First-principles data

We ran LDA on r2SCAN+rVV10 geometries on an unsupported 5-cation-layer (101) slab cleaved from ferroelectric o-ZrO₂ (Pca21) (bulk P ∥ c, clean slab) (remark: not checked against measurements; it may have no barrier to the lower form; only metastable) and found that its difference in vacuum energy level, positively poled face minus negatively poled face is -1.29 eV.

We ran LDA on r2SCAN+rVV10 geometries on a substrate-free film of 6 cation layers cut parallel to (0001) from a wurtzite-type ZnO crystal (P63mc) (2×2 cell (36 Å²), adsorbed ion pairs at 1 per cell, F⁻ on the positive face, H⁺ on the negative face) (remark: not checked against measurements; unsure, as the film's gap is nearly or fully closed in r2SCAN+rVV10; sensitive to the arrangement of H) and found that its difference in vacuum energy level, positively poled face minus negatively poled face is -2.05 eV.

When an unsupported 8-cation-layer (001) slab cleaved from ferroelectric o-HfO₂ (Pca21) ([001] polar axis, 1×2 in-plane supercell, 1 extra O²⁻ on the positive surface and 1 missing from the negative surface per 52 Å²) is calculated with PBEsol on r2SCAN+rVV10 geometries (remark: not checked against measurements), the difference in vacuum energy level, positively poled face minus negatively poled face is -0.34 eV.

We ran LDA on r2SCAN+rVV10 geometries on an unsupported 8-cation-layer (101) slab cleaved from ferroelectric o-Hf₀.₅Zr₀.₅O₂ (Pca21) (polar axis c, Hf and Zr in alternate planes, with 1 × (O replaced by N on the positive face and H⁺ added on the negative face) per 37 Å² cell) (remark: not checked against measurements; sensitive to the arrangement of H) and found that its difference in vacuum energy level, positively poled face minus negatively poled face is 0.69 eV.

When a substrate-free film of 6 cation layers cut parallel to (0001) from a wurtzite-type AlN crystal (P63mc) (2×2 cell, with 1 × (F⁻ added on the positive face and H⁺ added on the negative face) per 33 Å² cell, faces named by its polarization as cut) is calculated with r2SCAN on r2SCAN+rVV10 geometries (remark: not checked against measurements; the film left that phase as it relaxed, and what it became depends on the search; sensitive to the arrangement of H), the difference in vacuum energy level, positively poled face minus negatively poled face is 3.85 eV.

We ran r2SCAN+rVV10 on a free-standing (0001) film of 6 cation layers cut from wurtzite (P63mc) GaN (2×2 cell, with 4 × (NH2⁻ added on the positive face and H⁺ added on the negative face) per 35 Å² cell) (remark: not checked against measurements; unsure, as the film's gap is nearly or fully closed in r2SCAN+rVV10; sensitive to the arrangement of H) and found that its difference in vacuum energy level, positively poled face minus negatively poled face is 3.55 eV.